Calculated properties

Calculations on Ga5InTeSe2S3 (Cm) with r²SCAN+D3(BJ) yield a formation energy of -0.66 eV atom⁻¹.
Calculations on GaCaLiF6 (P312) with r²SCAN-L (remark: doubtful: it includes the strain energy of another functional's geometry) yield a formation energy of -3.29 eV atom⁻¹.
Calculations on LaCuAuGe2 (I-4m2) with LDA (remark: doubtful: it includes the strain energy of another functional's geometry) yield a formation energy of -0.61 eV atom⁻¹.
With PET-OMat-S (machine-learned potential), we obtain for Hg4Cd2Mg2Te3Se5 (I4mm) a formation energy of -0.33 eV atom⁻¹.
Calculations on SnBaO3 (R-3c) with PBEsol yield a formation energy of -2.34 eV atom⁻¹.
With WC, we obtain for PdMg3Ca2 (R-3m) a formation energy of -0.31 eV atom⁻¹.
Calculations on CdSiP2 chalcopyrite with HSE06 (remark: doubtful: it includes the strain energy of another functional's geometry) yield a formation energy of -0.26 eV atom⁻¹. In the lab, it shows a formation enthalpy of -108.8 kJ/mol.
With LAK, we obtain for Ta6TiC7 (R-3m) (remark: doubtful: it includes the strain energy of another functional's geometry) a formation energy of -0.72 eV atom⁻¹.
Calculations on Y6N5F (C2/m) with r²SCAN+SOC yield a formation energy of -2.13 eV atom⁻¹.
Calculations on Zn3Al2Te6 (R3) with GAM (remark: doubtful: it includes the strain energy of another functional's geometry) yield a formation energy of -0.13 eV atom⁻¹.
With PBEsol, we obtain for Sn8Cu2Au3Pd (Pm) a formation energy of -0.19 eV atom⁻¹.
With BLYP, we obtain for SrPdP (P213) (remark: doubtful: it includes the strain energy of another functional's geometry) a formation energy of -1.05 eV atom⁻¹.
With N12, we obtain for US2O9 (P-1) (remark: doubtful: it includes the strain energy of another functional's geometry) a formation energy of -1.86 eV atom⁻¹.
With HSE06+D3(BJ), we obtain for a 2D sheet of ordered ReS1.5Se0.5 (P-1) (1L nanosheet) (remark: doubtful: it includes the strain energy of another functional's geometry) a formation energy of -0.52 eV atom⁻¹.
Calculations on NH4At (P-43m) with r2SCAN yield a formation energy of -0.49 eV atom⁻¹.
Calculations on Al2Ga2PAs3 (Pmm2) with r²SCAN+D3(BJ) yield a formation energy of -0.54 eV atom⁻¹.